Simulation summary

## wurtzite GaN (P63mc), Ag on Ga's site, charge +1, spin 3/2, about C3v symmetry, nucleus: Ga with 4 N at 1.94 to 1.95 Å, 5.52 Å from the atom with the most spin, mean of 3 alike
r²SCAN on HSE06 geometries results
remark: the isotropic part lacks core polarization; in a test radical the isotropic part was over 25% off the all-electron value
isotropic hf interaction constant a of ⁶⁹Ga: -4.36 MHz
axial hyperfine coupling constant b of ⁶⁹Ga (with A∥ = a + 2b): 0.18 MHz

## Ti3SiC2 (P63/mmc), Si-site Bi
RPBE on r²SCAN geometries results
remark: not checked against measurements
solution energy of Bi relative to bulk Bi and bulk Si: 1.33 eV

## α-cristobalite SiO2(101) with a single-silanol density of 4.9 nm⁻², band of the O-H stretch of OH bonded to Hf and Si (one mode per cell) at the reacting site after the step O-H* + Hf(OEt)4 → O-Hf(OEt)3* + EtOH, 1.6 nm² per periodic cell
DFT-PBEsol results
remark: not checked against measurements; the product may have lower forms; rough, from few k-points
absolute IR intensity A per cell (E ∥ surface, both directions summed): 180 km/mol

## amorphous phase of MgAl2O4, one H2O molecule, site of lowest insertion energy in one supercell, nearest atom of the unperturbed glass 2.03 Å from its center, tightest contact H–O 1.47 Å
PBE0-D3(BJ) on r²SCAN+rVV10 geometries results
remark: not checked against measurements; a learned potential made the glass; bonds of the glass change; for the intact gas, which may also react with the glass
ΔE_sol (free gas → dissolved state, negative if exothermic): -0.62 eV

## molybdenum silicide (Mo3Si) (Pm-3n), interstitial Os (Os_i) diffusion
RPBE on r²SCAN geometries results
remark: not checked against measurements; a lower, disordered structure isn't counted
E_m (3D): 1.18 eV
solution energy at the highest saddle point, relative to bulk Os: 7.63 eV
energy of the true interstitial relative to the lowest-energy configuration, in which it occupies a host site: 0.20 eV
interstitial migration energy E_m along a path that never takes a substitutional site: 1.13 eV

## aqueous Al-O scission with the HF/H3O⁺ pair as the etchant (Al(OH)F(H2O)-OAl(OH)2(H2O) cluster for Al2O3), route starting with metal binding of the new group, in 1 M pre-associated etchant with 3 extra explicit solvent waters
B3LYP-D4/C-PCM results
remark: this method missed its lab check; the metal has fewer neighbors than in many solids, so may react far more easily than its film; the metal may hold too few waters; ωB97M-V's barriers on metals are below measured ones; forms with a further bridge, which can be much lower, were left out
Gibbs energy change at 25 °C on going from the structure at the foot of the ωB97M-V barrier to the one at its top: 20.7 kJ/mol

## 4H-SiC (P63mc), P on C's site next to a vacancy of C, on the hexagonal site of C and the quasi-cubic site of C, net spin 0 μB at charge +1 and 1 μB at charge 0
HSE06 + one-dimensional multiphonon theory results
remark: one charge is never the lowest (negative U); from an extrapolated curve; other routes probably dominate; such values missed their lab check badly, and real capture can be far faster
electron capture cross-section σ_n at room temperature via direct multiphonon emission, defect charge q = +1 before capture: 8.7e-16 cm²
electron capture cross-section σ_n at 150 K via direct multiphonon emission, defect charge q = +1 before capture: 1.3e-15 cm²
electron capture cross-section σ_n at 450 K via direct multiphonon emission, defect charge q = +1 before capture: 7.6e-16 cm²
electron capture coefficient C_n at room temperature by direct multiphonon capture, initial charge state +1: 1.7e-08 cm³/s
thermal activation energy of σ_n near 300 K, electron capture at q = +1: -0.01 eV
direct nonradiative multiphonon hole capture cross section at room temperature, initial charge state 0: 3e-23 cm²

## hexagonal La2O3, complex of La-site Ge and interstitial H, charge +1, spin 1/2, about Cs symmetry, nucleus: O with 1 Ge at 1.88 Å and 3 La at 2.52 to 2.60 Å, 1.88 Å from the atom with the most spin
DFT-HSE06 results
remark: this charge is never the stable one
net p-electron spin within the atom's projector augmented-wave sphere: 0.090 electrons

## Sb_3 cluster on W(110) with a 1/2 ML (2×1) O overlayer in threefold hollows, lowest-lying isomer found, unreacted with the support
RPBE results
remark: the same calculation in r2SCAN+rVV10 missed its lab check; a much lower form may have been missed
energy gain per atom on clustering of isolated adatoms (positive if clustering is favorable): -0.05 eV
E_detach (one atom to an isolated adatom): -0.06 eV
binding energy per atom relative to free atoms (positive = bound): 2.61 eV

## F/Ag(100) with 9.0 F atoms nm⁻² adsorbed on the originally clean surface, removal of one surface atom as Ag(g), 1.33 nm² slab cell
RPBE//r²SCAN+rVV10 results
remark: not checked against measurements; an upper bound
removal energy at the easiest site found, with any ligands taken from the surface: 2.17 eV

## the gas-phase dissociative electron attachment e⁻ + TiCl3(dmp) → TiCl3⁻ + dmp, dmp: 3-dimethylaminopropyl
ωB97M-V//ωB97X-D3(BJ) results
remark: not checked against measurements
E_th (thermochemical, 0 K): 0.47 eV

## initial complex formed between Al(C2H5)Cl2 and HCl in the gas phase before protolytic cleavage to AlCl3 and C2H6, singlet state
r²SCAN-D4//ωB97X-D3(BJ) results
remark: not checked against measurements
298 K enthalpy referenced to the isolated reactants: -31.5 kJ/mol

## α-Al2O3 (R-3c), O-site C, net spin moment: 2 μB for charge 0, 1 μB for charge -1
DFT-r2SCAN results
remark: such barriers missed their lab check, and real ones can be far lower
height of the crossing point above the initial-state minimum in the configuration coordinate diagram, electron capture at q = 0: 1.33 eV
Marcus activation energy for electron capture by the defect in charge state 0: 1.37 eV
hole capture barrier E_b (classical, CCD, initial charge state q = -1): 0.60 eV
hole capture barrier from Marcus theory (initial charge state -1): 0.48 eV

## a shorted capacitor of polar (Pca21) HfO2 (001) between RuAl(110) electrodes, 8 cation planes thick, CsCl-type RuAl strained to fit the film, abrupt single-domain model, polarization counted from cubic fluorite, polarized from bottom to top, with one O moved from the film's outermost layer into the electrode at the top interface, one per 79 Å², neutral cell
r²SCAN+rVV10 results
remark: not checked against measurements
Bader electron transfer ΔN (defect → bottom-electrode atoms): -0.01
number of electrons accepted from the defect by the atoms of the top electrode itself, from Bader charge analysis: -0.52
Q_Bader (moved O): -1.40 e
d_pen of the moved O past the electrode's first metal plane: 1.32 angstrom

## Pt growth on Pt(111) by thermal ALD with alternating pulses of Pt(acac)2 and Al(CH3)3, doses: 10 Pa for 2 s then 100 Pa for 10 s, with 5 s purges, acac: acetylacetonate
a mean-field microkinetic model on rev-vdW-DF2 (worse than guessing on published processes) results
remark: this model missed its lab check; the model has no sink for the precursor's carbon, so any that stays limits growth; saturation is unsure, as dense layers rebuild the surface; no growth of Pt, with solid C favoured; that may be false, as this functional puts deposition too far uphill; the co-reactant alone keeps depositing its own metal
net Pt GPC at 200 °C: 0.00 atoms/nm²

## chlorine interstitial (Cl_i) in amorphous In-Zn oxide with In:Zn = 1:1, averaged over sites, E_F = CBM, ½Cl2 reference
DFT-HSE06 results
remark: a learned potential made the glass; not checked against measurements
E_form, charge state -1: -0.38 eV

## interstitial O near the interface of SiO2 on the polar faces of 4H-SiC, 0.4 Å into the amorphous SiO2 from interface 2, the C face, (000-1), of 4H-SiC against SiO2, bonded to 1 C + 1 Si at charge +1, bonded to 3 Si at charge -2
DFT-r2SCAN results
remark: one site in one model; one charge is only metastable; the same calculation in HSE06 missed its lab check
E_t − E_v (+1/0), 4H-SiC: -1.33 eV
E_t − E_v (0/-1), 4H-SiC: 3.12 eV
E_t − E_v (0/-2), 4H-SiC: 2.75 eV

## Rh(CH2CHCH2)2* → Rh(CH2CHCH2)(CH2CHCH)* + H* on Rh(100)
rev-vdW-DF2 results
length of the breaking C-H bond in the transition state: 1.61 angstrom
rigid-slab imaginary frequency at the first-order saddle point, given as a positive number: 781 cm-1
net Bader charge on the adsorbate in the activated complex: -0.28 e
ΔE_ZPE‡ for the forward reaction: -0.11 eV

## the gas-phase ligand exchange SnHCl3 + AlH3 → SnH2Cl2 + AlH2Cl
CCSD(T)//ωB97X-D3(BJ) results
remark: not checked against measurements
molar reaction enthalpy Δ_rH at T = 298 K: -84.2 kJ/mol

## hydroxylated anatase TiO2(001) (4.7 terminal OH nm⁻²), reaction O-Ti(OiPr)3* → O-TiH(OiPr)2* + Me2C=O (β-hydride elimination; following O-H* + Ti(OiPr)4 → O-Ti(OiPr)3* + iPrOH; the grafted Ti is bonded to one O and one OH of the surface), in-plane supercell area 1.28 nm²
transition-state theory on rev-vdW-DF2//r²SCAN+rVV10 results
remark: not checked against measurements; the products lie above the transition state; the saddle may be that of another motion
log k (base 10, s⁻¹), 100 °C: -14.6
log k (base 10, s⁻¹), 200 °C: -8.7
log k (base 10, s⁻¹), 300 °C: -4.9
log k (base 10, s⁻¹), 400 °C: -2.2

## gas-phase ion-pair formation e⁻ + VH(NHMe)3 → V(NHMe)3⁺ + H⁻ + e⁻
r²SCAN-D4//ωB97X-D3(BJ) results
remark: not checked against measurements
E_th (thermochemical, 0 K): 7.74 eV

## tetragonal (P42/nmc) ZrO2 with Nd on 6.25% of the cation sites and compensating vacancies on 1.56% of the O sites, clamped to the polar phase's (001) plane at 0% biaxial strain, in its own lowest orientation, one quasi-random Zr30Nd2O63 cell
HSE06 on r²SCAN+rVV10 geometries results
remark: the same calculation in r2SCAN+rVV10 missed its lab check
energy relative to the polar orthorhombic Pca2_1 film: 11.4 meV per formula unit

## CH3O* on Al/Cu-terminated θ-CuAl2(101)
optB88-vdW//rev-vdW-DF2 results
remark: the same calculation in rev-vdW-DF2 missed its lab check
reaction energy to form it from the gases CH4, H2O and H2: -0.34 eV

## polar orthorhombic (Pca21) Hf0.5Zr0.5O2 with uncompensated vacancies on 1.56% of the O sites, clamped to the polar phase's (111) plane at +2% biaxial strain, in its own lowest orientation, one quasi-random Hf16Zr16O63 cell
r²SCAN+rVV10 results
average effective coordination number of Hf: 6.7
mean bond length at Hf sites: 2.143 angstrom
average effective coordination number of Zr: 6.4
mean bond length at Zr sites: 2.152 angstrom
average effective coordination number of O: 3.4
mean bond length at O sites: 2.147 angstrom

## uncovered (0001) face of ruthenium, band of the antisymmetric C-H stretch of CH3 bonded to N (2 modes per cell) at the reacting site after the step NMe2* → MeN=CH2* + H* (earlier: NMe2 is adsorbed alone), 1.0 nm² per periodic cell
DFT-PBEsol results
remark: such values missed their lab check in r2SCAN+rVV10; the product may have lower forms
harmonic freq. (intensity-weighted avg.): 2943 cm-1

## HfZrO4 (Pc), W on Hf's site next to interstitial H, polar orthorhombic phase, Hf and Zr in alternate (001) planes, charge -1, spin 1, about C1 symmetry, nucleus: O with 1 Hf at 2.03 Å and 2 Zr at 2.03 to 2.13 Å, 2.93 Å from the atom with the most spin
DFT-HSE06 results
net p-electron spin within the atom's projector augmented-wave sphere: 0.004 electrons

## an O vacancy with added 2 F near the interface of Al2O3 on cation-terminated In0.5Ga0.5As(001), 0.1 Å into the In0.5Ga0.5As from interface 1, the upper cation-terminated (001) face of In0.5Ga0.5As against Al2O3
HISS results
remark: one site in one model; not checked against measurements
energy required to remove 2 F as free atoms, with the charge staying at -2: 11.35 eV

## reaction Ir(C2H4)2(Cp)* → Ir(C2H4)2* + (Cp)* on Ir(211) precovered with 7.7 O per nm², slab cell with a surface area of 1.82 nm²
RPBE//rev-vdW-DF2 results
remark: the barrier may be too high, as the path starts above the reactants' lowest state; a lower path may have been missed; DFT didn't follow the whole path
E_TS − E_IS, with the adsorbed reactant as initial state: 1.78 eV

## Ti substituting for Ni at the Σ5 (210)[001] symmetric tilt grain boundary in CsCl-type NiAl, 2.73 solute atoms per nm²
LAK + Landauer transport results
remark: the same calculation in r2SCAN missed its lab check on pure metals' clean boundaries; may not be converged
increase in resistance-area product over the clean boundary: 0.637 fΩ m²
RA: 1.49 fΩ m²
1 − T̄ (T̄ = mean electron transmission probability): 60.1 %
Landauer conductance per unit area: 0.4041 ×10¹⁵ S/m²

## clean monoclinic HfO2(-111) slab, surface Hf atom (bonded to 6 O, and to Si of the adsorbate; 1.1 Å below the adsorbate-free surface's top heavy atom) beside the adsorbed product of the step SiCl3* → SiCl2* + Cl* (earlier: Si2Cl6 dissociates at its bond to SiCl3; SiCl3 = trichlorosilyl), surface concentration Γ = 0.76 nm⁻²
r²SCAN on r²SCAN+rVV10 geometries results
remark: the product may have lower forms
Bader charge on Hf in the ground state: 2.56 e
final-state partial charge on Hf from Bader analysis, including the charge of the core hole: 2.61 e

## aluminum antimonide (AlSb) (F-43m), Al knock-on, PKA bonded to 4 Sb, 144-atom supercell, T = 0 K, recoil about 3° off [100] and 53° from the direction to a bonded neighbor, impact parameter 2.0 Å with the Sb atom 4.7 Å ahead
r²SCAN molecular dynamics results
remark: not checked against measurements
displacement threshold T_d for residual damage of any type: 13.7 eV
E_d (Frenkel defect, not necessarily of the primary knock-on atom): 13.7 eV

## Au segregated at the Σ5 (210)[001] symmetric tilt grain boundary in bcc Mo, solute concentration at the boundary of 1 atom/0.89 nm²
RPBE results
remark: the same calculation in r2SCAN missed its lab check
segregation energy at the preferred site with respect to the substitutional position in bulk Mo (negative = exothermic): -1.29 eV